With LAK on r²SCAN geometries, we obtain for a Ga atom (bonded to 4 O; 2.34 Å from the defect) at interstitial H (charge -1; as a hydroxyl; nearest metals Ga at 2.3 Å, Ga at 2.8 Å, In at 3.3 Å, In at 3.3 Å and In at 3.6 Å) in a-InGaZnO$_4$ (cooling rate 270 K/ps) (remark: such values missed their lab check; a learned potential made the glass; metals trap two of the electrons, and in HSE06 such forms are almost never as stable as charge +1) a C_Q(⁷¹Ga) of 14.5 MHz.